Ba3O2Se (P-3m1), on the lattice of Ba3O2S
functional: DFT-HSE06
calculated band gap E_g: 2.38 eV

Ba2CuO2Cl (R-3m, rhombohedral)
functional: MN15-L
calculated band gap E_g: 2.43 eV

MgZnSn2O6 (R3)
functional: DFT-PBEsol
calculated band gap E_g: 1.96 eV

Zr2TiPt (P4/mmm, tetragonal), lattice fixed to that of Zr2TiNi
functional: DFT-r2SCAN
calculated band gap E_g: 0.00 eV